DFT results

Formula  Space group  System  Method  Result
ordered BaZr₀.₅Ti₀.₅O₃  P4mm, No. 99  -  PET-OMAD-S (machine-learned potential)  V/N 13.7 Å³ per atom
L12 PdCu3  Pm-3m  +1% biaxial strain in the (001) plane  MEAM (force field)  strain-induced change in total energy 0.948 meV/atom; average in-plane normal stress (+ tensile, − compressive) 1.233 GPa